[LDA] fluorite hafnia (remark: doubtful: it includes the strain energy of another functional's geometry): energy relative to the P21/c structure = 58.21 meV/atom
[PBE] rutile-type zirconium dioxide (remark: doubtful: it includes the strain energy of another functional's geometry): energy relative to the P21/c structure = 42.44 meV/atom
[MACE-MPA-0 (machine-learned potential)] akimotoite (magnesium metasilicate) in R-3: energy relative to the P21/c structure = 113.4 meV/atom
[r2SCAN] orthorhombic rubidium dihydrogen phosphate: energy relative to the P21/c structure = -9.06 meV/atom
[PBE] tetragonal tungsten(VI) oxide in P4/ncc (remark: doubtful: it includes the strain energy of another functional's geometry): energy relative to the P21/c structure = 2.21 meV/atom
[MACE-MPA-0 (machine-learned potential)] TiVO4 in I-4m2, starting structure Pmn2_1: energy relative to the P21/c structure = 5.59 meV/atom
[MACE-MPA-0 (machine-learned potential)] HMnO2 in I4/m: energy relative to the P21/c structure = 64.73 meV/atom
[PET-MAD-S 1.6 (machine-learned potential)] hafnium diselenide in P63/mmc (remark: doubtful: it includes the strain energy of another functional's geometry): energy relative to the P21/c structure = 64.05 meV/atom
[SCAN] sodium yttrium chloride in R-3 (remark: doubtful: it includes the strain energy of another functional's geometry): energy relative to the P21/c structure = 3.67 meV/atom
[LDA] zirconium diselenide in Pca21 (remark: doubtful: it includes the strain energy of another functional's geometry): energy relative to the P21/c structure = 35.38 meV/atom
[SevenNet-0 (machine-learned potential)] alpha-PbO2-type titanium dioxide: energy relative to the P21/c structure = -44.87 meV/atom
[rev-vdW-DF2] epsilon-molybdenum(VI) oxide: energy relative to the P21/c structure = 28.49 meV/atom